Calculations on Tl2SrTe2 in #164 with HSE06 with spin-orbit coupling where it matters, averaged at 300 K, over all directions yield a ⟨mh*⟩ (HSE06) of 0.35 mₑ.
With HSE06 with spin-orbit coupling where it matters, averaged at 300 K, over all directions, we obtain for Sr3AgHBrF3 in #44 a ⟨mh*⟩ (HSE06) of 0.75 mₑ.
With HSE06 with spin-orbit coupling where it matters, averaged at 300 K, over all directions, we obtain for Be2(NH3)B2N2F4 in #143 a ⟨mh*⟩ (HSE06) of 1.02 mₑ.
With HSE06 with spin-orbit coupling where it matters, averaged at 300 K, over all directions, we obtain for CaGa2N2 in #166 a ⟨mh*⟩ (HSE06) of 0.41 mₑ.
With HSE06 with spin-orbit coupling where it matters, averaged at 300 K, over all directions, we obtain for delafossite AgScO2 in R-3m (carriers: holes) a ⟨mh*⟩ (HSE06) of 0.95 mₑ.
Calculations on TlAlSe2 in #140 (carriers: both) with HSE06 with spin-orbit coupling where it matters, averaged at 300 K yield a ⟨mh*⟩ (HSE06) of 0.50 mₑ.
Calculations on ThTeSe2 in #11 (carriers: both) with HSE06 with spin-orbit coupling where it matters, averaged at 300 K, over all directions yield a ⟨mh*⟩ (HSE06) of 0.89 mₑ.
With HSE06 with spin-orbit coupling where it matters, averaged at 300 K, we obtain for bismuthinite (bismuth sulfide) (carriers: holes) a ⟨mh*⟩ (HSE06) of 1.42 mₑ.
With HSE06 with spin-orbit coupling where it matters, averaged at 300 K, we obtain for AgPbF3 in #62 (carriers: both) a ⟨mh*⟩ (HSE06) of 1.04 mₑ.
With HSE06 with spin-orbit coupling where it matters, averaged at 300 K, over all directions, we obtain for LiCa2SbO in #123 a ⟨mh*⟩ (HSE06) of 0.17 mₑ.
Calculations on TiSnO3 in #87 with HSE06 with spin-orbit coupling where it matters, averaged at 300 K yield a ⟨mh*⟩ (HSE06) of 0.86 mₑ.
With HSE06 with spin-orbit coupling where it matters, averaged at 300 K, over all directions, we obtain for MgAlAsSe in #160 a ⟨mh*⟩ (HSE06) of 0.50 mₑ.